At the r²SCAN+rVV10 level, hydroxylated α-Al₂O₃(0001) (15.3 bridging OH per nm²) with adsorbed B₂H₆ (coverage 0.73 per nm², intact) (remark: not checked against measurements) shows an E_ads (negative for stable adsorption) of -0.41 eV. According to RPBE//rev-vdW-DF2, the reaction Al(CH3CH(CH2)CH3)2F* → Al(CH3CH(CH2)CH3)2* + F* on Al-terminated Al3Ti(110) (remark: only an estimate, as no saddle converged) has an activation energy (E_a) relative to the adsorbed reactant state of 0.43 eV and a transition-state energy relative to the gas-phase reactant of 0.24 eV.